DFT results

According to PBE, YSc3Al4N8 (space group R-3m) has a D_calc of 4.424 g cm⁻³, a mean distance to the closest neighbouring atom of 2.137 angstrom, an a-axis lattice constant of 6.202 angstrom, a c lattice constant of 15.00 angstrom and an average distance from the Y site to its 6 nearest neighbors of 2.292 angstrom.